Task: estimate the r2SCAN result for a sheet of W3Se5S (remark: doubtful: the cell and its end members may not have kept one structure).
Answer: mixing enthalpy ΔH_mix with respect to WS2 and WSe2 in the same 2D structure 0.508 meV per atom